crystal & symmetry & case & theory & remark & result \\
\hline
amorphous InGaZnO4 of low density (4.75 g/cm³) & - & O atom (bonded to 1 In and 3 Zn; 2.94 Å from the defect) at an O vacancy holding two H (charge 0; as two H on metals; the missing O was bonded to 2 In, 1 Ga and 1 Zn; nearest metals Zn at 2.0 Å, Ga at 2.4 Å, In at 2.5 Å, In at 2.5 Å and Ga at 3.3 Å) & HSE06 on r²SCAN geometries & such values missed their lab check; a learned potential made the glass & NQCC C_Q for ¹⁷O -2.04 MHz \\
*AlI3 → *AlI2 + *I on Al3Ta(110) (Al-terminated) & - & - & optB88-vdW//rev-vdW-DF2 & the same calculation in rev-vdW-DF2 missed its lab check & activation energy from the adsorbed reactant 0.28 eV; apparent activation energy relative to the gas-phase reactant -2.32 eV \\
gas-phase dissociative ionization e⁻ + CF3CH=CF2 → CF2=CH + CF3⁺ + 2 e⁻ & - & parent molecule: 1,1,3,3,3-pentafluoropropene & B2GP-PLYP-D3(BJ)//ωB97X-D3(BJ) & this method's mean absolute error is over its lab check's limit & thermodynamic energy threshold E_thr at 0 K 13.76 eV \\
NH3 adsorbed on Al-terminated γ-TiAl(110) & - & - & RPBE//rev-vdW-DF2 & the same calculation in rev-vdW-DF2 missed its lab check & binding energy to the surface (negative if bound) -0.58 eV \\
surface Lu vacancy on Lu-terminated Al2Lu(100) (C15 structure) & - & most stable termination, unreconstructed & r²SCAN + transition-state theory with r²SCAN vibrations & this method missed its lab check on pure metals' adatoms; a lower path may exist; uses lower magnetic states in which it wasn't relaxed; this ideal face wouldn't be stable in equilibrium & log₁₀ D_defect (cm²/s, 300 °C, slower of two orthogonal surface axes) -26.5 \\
gaseous vinyltrimethylsilane (SiMe3(vinyl)) & - & C atom (bonded to H, C and Si), single molecule in vacuum & RPBE ΔSCF on r²SCAN+rVV10 geometries & - & E_B(C 1s) (E_vac = 0, calibrated to one experimental line) 289.70 eV; E_B(C 1s) − E_B(C 1s of C bonded to 4 H in gas-phase CH4) -1.14 eV \\
initially bare Si(100), with buckled dimers (p(2×2)), then modified (added HF: 6.8 per nm²) & - & recoil ejection of F from the surface, kick along the outward normal to the F atom, which has 1 F-Si bond to the surface and is outermost, 1.18 nm² cell at 0 K & RPBE on r²SCAN geometries & the same calculation in r2SCAN missed its lab check on differences between elements' cohesive energies & single-point removal energy of neutral F with no geometry optimization 6.41 eV \\
amorphous SiO2 surface with an OH density of 4.1 nm⁻² & - & reaction O-[C3H9Si]* + Ir(acac)3 → O-Ir(acac)2* + [C3H9Si]acac (Ir(acac)3 = tris(acetylacetonato)iridium) at a full inhibitor layer of (dimethylamino)trimethylsilane (bound by SiMe3(NMe2) + H* → SiC3H9* + C2H7N; 2.8 per nm²), less one molecule per cell,, at a gas pressure of 10 Pa, in a 1.45 nm² simulation cell & transition-state theory on HSE06-D3(BJ)//r²SCAN+rVV10 & not checked against measurements; a higher saddle may lie on the way; one patch of a glass that a learned potential made; the slab has a lower form; with estimated vibrations & base-10 logarithm of the per-site net rate in s⁻¹ at 150 °C, assuming no competing reactions -35.0; base-10 logarithm of the per-site net rate in s⁻¹ at 250 °C, assuming no competing reactions -29.2; base-10 logarithm of the per-site net rate in s⁻¹ at 350 °C, assuming no competing reactions -25.2 \\
Au & Fm-3m & Cr on Au's site at the coherent twin boundary on (111) & r2SCAN & not checked against measurements & segregation energy at the site closest to the fault plane (negative = bound) 0.032 eV; ΔE_seg (most favorable site near the fault, negative = segregation favored) 0.007 eV \\
gas-phase dissociation GeH2(thf) → GeH(thf) + H & - & thf: tetrahydrofuran & B2GP-PLYP-D3(BJ)//ωB97X-D3(BJ) & not checked against measurements & D_0 2.94 eV \\
the reaction cyclo[CCHCHCHCHCH]* + O* → cyclo[CCCHCHCHCH]* + OH* on Ru(10-15) & - & - & harmonic transition-state theory on r²SCAN+rVV10//rev-vdW-DF2 & the same calculation in rev-vdW-DF2 missed its lab check on barriers & log10 of the forward rate constant in s⁻¹ at 200 °C, per site at unit coverages -5.9; log10 of the forward rate constant in s⁻¹ at 300 °C, per site at unit coverages -2.6; log10 of the forward rate constant in s⁻¹ at 400 °C, per site at unit coverages -0.2; base-10 logarithm of the per-site reverse rate constant in s⁻¹ at 300 °C and unit coverages 2.1 \\
the gas-phase reaction Hf(MeCp)2Me(OMe) + HF → Hf(MeCp)MeF(OMe) + MeCpH & - & - & PBE0-D3(BJ) & - & transition-state imaginary wavenumber (magnitude) 538 cm-1; d_TS(F-H), breaking bond 1.127 Å; d_TS(Hf-C), breaking bond 3.701 Å; C···H separation in the TS structure for the nascent bond 1.433 Å; Hf···F separation in the TS structure for the nascent bond 2.183 Å \\
gaseous SiF2I2 & - & name: difluorodiiodosilane & r²SCAN-D4//ωB97X-D3(BJ) & not checked against measurements & adiabatic electron affinity E_ea 1.53 eV; anion VDE 2.77 eV \\
an adlayer of EtCp on Si-terminated IrSi(011) (axes b < a < c) & - & 1.57 nm² cell & rev-vdW-DF2 & - & eΦ at an adsorbate coverage of 2.5 per nm² 4.14 eV; average net Bader charge on each adsorbate at 2.5 nm^-2 -1.16 e; eΦ at an adsorbate coverage of 3.2 per nm² 4.20 eV; average net Bader charge on each adsorbate at 3.2 nm^-2 -0.95 e; eΦ at an adsorbate coverage of 3.8 per nm² 4.27 eV; average net Bader charge on each adsorbate at 3.8 nm^-2 -0.69 e \\
gaseous Zn(CF3)⁻ & - & singlet, anion of: (trifluoromethyl)zinc & ωB97X-D3(BJ) & - & zero-point energy 0.307 eV; minimum harmonic frequency ω_min 105 cm-1; maximum harmonic vibrational wavenumber 1104 cm-1 \\
a-In–Ga–Zn–O with cation ratio In:Ga:Zn = 4:2:3 & - & O atom (bonded to 3 In at 2.10 to 2.13 Å), non-defective cell, melt-quench realization 1 & HSE06 on r²SCAN geometries & such values missed their lab check; a learned potential made the glass & NQCC C_Q for ¹⁷O 4.58 MHz \\
RhAl & Pm-3m, no. 221 & H bound to the Al vacancy & r²SCAN+rVV10 on rescaled r²SCAN geometries & not checked against measurements & log10 of the vacancy concentration per host atom required to trap 50% of the H at 100 °C -14.8; log10 of the vacancy concentration per host atom required to trap 50% of the H at 400 °C -8.6; log10 of the vacancy concentration per host atom required to trap 50% of the H at 800 °C -5.7 \\
AlN & - & Ti-for-Al substitution, +1 charge state, excluding phonon scattering by free carriers, isotropic average & r²SCAN + T-matrix and Boltzmann transport & this method missed its lab check on dopants that give free carriers; the defect's scattering is probably a little low & 300 K lattice thermal conductivity at a defect density of 1E17 cm-3 344 W/(m K); phonon thermal conductivity at room temperature and a defect density of 1 × 10¹⁸ cm⁻³ 342 W/(m K); κ_lat(300 K) at a defect concentration of 1×10¹⁹ cm⁻³ 321 W/(m K); phononic thermal conductivity at room temperature with 1 × 10²⁰ defects per cubic centimeter 227 W/(m K); κ_ph (T = 300 K, n_def = 1 × 10²¹ cm⁻³) 97.1 W/(m K) \\
pristine Mo(110) & - & surface Mo atom (bonded to 10 Mo, and to 3 C of the adsorbate; 0.1 Å above the adsorbate-free surface's top heavy atom) beside intact adsorbed acetylacetone (enol), coverage = 0.89/nm2 & r²SCAN on r²SCAN+rVV10 geometries & - & Mo Bader charge (ground state) 0.29 e; Bader atomic charge q(Mo) in the core-hole final state, hole charge counted -0.16 e \\
a shorted capacitor of tetragonal (P4mm) PbTiO3 (001) between IrO2-ended SrIrO3(001) electrodes & - & 17 cation planes thick, ending in PbO, cubic perovskite SrIrO3 strained to fit the film, abrupt single-domain model, at the interface that the polarization points away from & r²SCAN+rVV10 & not checked against measurements & interlayer spacing between the last cation layer of the film and the first electrode layer 2.44 Å; buckling of the first electrode layer 0.23 Å; Bader charge per unit area of the electrode half nearer the interface -0.11 e/nm²; average net Bader charge of the outermost O in the film -1.08 e; furthest extent of the film's oxygen beyond its last cation layer towards the electrode 0.34 Å \\
Si-H bond cleavage in Si(GeH3)(SiH3)2-H (a cluster model of SiGe) by F⁻ in aqueous solution & - & with 3 extra explicit water molecules and 1 M etchant, via an associative route & PBE0-D3(BJ)/SMD//B3LYP-D4 & this method missed its lab check & Gibbs energy change ΔG for forming the prereaction complex from the separated reactants at 25 °C 35.7 kJ/mol; free energy of the Si–F bond-forming transition state TS1 relative to the isolated reactants at 25 °C 65.2 kJ/mol; free energy ΔG of the reaction intermediate referenced to infinitely separated reactants (adduct, 25 °C) 55.0 kJ/mol; ΔG‡ of TS2 (Si–H scission with H transfer, 25 °C) measured from the separated reactants 124.8 kJ/mol; Gibbs free energy change from the separated reactants to the product complex at 25 °C 8.3 kJ/mol \\
cubic diamond (C) & - & Mg interstitial defect, 1e20 neutral defects per cm³ at 300 K, in the relaxation time approximation & r²SCAN + T-matrix and Boltzmann transport & this method missed its lab check & frequency up to which the spectral thermal conductivity integrates to 50% of κ_lat 3.7 THz; phonon mean free path at 50% cumulative thermal conductivity 2700 nm \\
aqueous cleavage of the Ge-Ge bond of GeH2(GeH3)-GeH3 (a cluster model of germanium) by HF with H3O⁺ & - & 3 additional explicit water molecules, 1 M preassociated etchant, direct pathway without adduct formation & ωB97M-V/SMD//B3LYP-D4 & this method missed its lab check; ωB97M-V's barriers for Ge and SiGe are far above those from measured etch rates & gas-phase electronic energy component of the Gibbs free energy of activation at 25 °C 206.6 kJ/mol; continuum solvation contribution to the Gibbs energy of activation at 25 °C -84.2 kJ/mol; zero-point component ΔE_ZPE of the Gibbs activation energy at 25 °C 0.9 kJ/mol; thermal correction to ΔH‡ at 25 °C (ZPE not included) 1.6 kJ/mol; activation entropy term −TΔS‡ at 25 °C 50.8 kJ/mol \\
zircon-type HfSiO4 & - & F–vacancy complex (F_O–V_Hf), ground-state configuration in each charge state & HSE06 & not checked against measurements & transition level ε(1−/3−) measured from the VBM 1.93 eV; pressure coefficient of ε(-1/-3) − E_V 15 meV/GPa; pressure dependence of the (-1/-3) level depth below E_C, d(E_C − E_T)/dP 10 meV/GPa \\
bare W(110) surface & - & reaction BuCHCH2 → C6H11* + H* (by C-H scission; BuCHCH2 = 1-hexene), at a gas pressure of 10 Pa, in a 1.13 nm² simulation cell & transition-state theory on r²SCAN+rVV10 & this method missed its lab check on sticking probabilities; assumes that the H is carried off & base-10 logarithm of the per-site net rate in s⁻¹ at 150 °C, assuming no competing reactions 4.4; base-10 logarithm of the per-site net rate in s⁻¹ at 250 °C, assuming no competing reactions 4.4; base-10 logarithm of the per-site net rate in s⁻¹ at 350 °C, assuming no competing reactions 4.4; base-10 logarithm of the per-site net rate in s⁻¹ at 450 °C, assuming no competing reactions 4.3 \\
H_O (one H on an O site) in amorphous In-Ga-Zn oxide with In:Ga:Zn = 1:3:2 & - & defect charge -1, H bridging two Zn at 1.64 and 1.71 Å, H to nearest O 2.62 Å & r2SCAN & a learned potential made the glass; this method's wavenumbers just missed their lab check & highest harmonic vibrational frequency of H 1759 cm-1; Bader charge on H -0.46 e \\
0.25 ML O(fcc)/Ir(111)-(2×2) & - & O atom (bonded to H and C, and to Ir of the surface; donating an H bond to O) of intact adsorbed acetylacetone (enol), coverage = 0.98/nm2 & r²SCAN on r²SCAN+rVV10 geometries & a bond of the surface opens & O Bader charge (ground state) -1.09 e; Bader atomic charge q(O) in the core-hole final state, hole charge counted -0.73 e; screening electrons gained by the adsorbate with the core hole (Bader count, which overstates charge transfer) 0.57 \\
HiPr-amd adsorbed on Al-terminated θ-CuAl2(001) & - & HiPr-amd: N,N'-diisopropylacetamidine & optB88-vdW//rev-vdW-DF2 & the same calculation in rev-vdW-DF2 missed its lab check & binding energy to the surface (negative if bound) -2.02 eV; formation energy (gas-phase references: CH4, NH3, H2) 4.61 eV \\
first transition state in the aqueous cleavage of the Si-O bond of Si(OH)3-OPO(OH)2 (a cluster model of phosphosilicate glass) by HF & - & 3 further explicit waters, etchant at 1 mol/L, associative path; at this point: Si-F forms and H transfer & B3LYP-D4/C-PCM & - & distance between the central Si and the leaving O 1.668 Å; magnitude of the unstable-mode frequency 192 cm-1; forming Si–F bond distance 2.128 Å; angle between the incoming and leaving groups at the reaction center 84 deg \\
gaseous YH(NHMe)2⁻ & - & doublet, anion of: hydridobis(methylamido)yttrium & ωB97X-D3(BJ) & - & yttrium–hydrogen distance (centre to ligand) 2.073 Å; yttrium–nitrogen distance (centre to ligand) 2.176 Å; minimum H-Y-N angle 106 deg; largest H–Y–N bond angle 112 deg; N–Y–N angle 104 deg \\
hydroxylated (-111) surface of monoclinic HfO2, bearing 2.3 terminal and 2.3 bridging OH groups per square nanometre & - & reaction O-H* + SiH3(NSi2H6) → O-SiH3* + disilazane (first ligand exchange), surface cell area 1.31 nm² & transition-state theory on rev-vdW-DF2//r²SCAN+rVV10 & r2SCAN+rVV10 missed its lab check on barriers; a more strongly bound state lies off this path; other bonds change too; the products lie above the transition state & log10 k (s⁻¹) for barrier crossing from the adsorbed state, 100 °C 8.6; log10 k (s⁻¹) for barrier crossing from the adsorbed state, 200 °C 9.3; log10 k (s⁻¹) for barrier crossing from the adsorbed state, 300 °C 9.8; log10 k (s⁻¹) for barrier crossing from the adsorbed state, 400 °C 10.1 \\
amorphous In-Ga-Zn oxide (In:Ga:Zn = 2:1:2) & - & In atom (neighbours O at 2.14, 2.21, 2.24, 2.26 and 2.26 Å; nearest metal Zn at 2.95 Å; 4.81 Å from the defect) at an O vacancy holding one H (charge 0; as H on metal; the missing O was bonded to 3 In and 1 Ga; nearest metals Ga at 1.8 Å, In at 2.4 Å, In at 2.5 Å, In at 2.6 Å and Ga at 3.4 Å) & LAK on r²SCAN geometries & a learned potential made the glass; it may ionize in a larger cell; this form is never the stable one in HSE06 & s-projected atomic spin population (PAW sphere) 0.001 electrons; α minus β p-electron population in the atom's PAW sphere 0.001 electrons; d contribution to the atomic spin moment inside the PAW sphere 0.000 electrons \\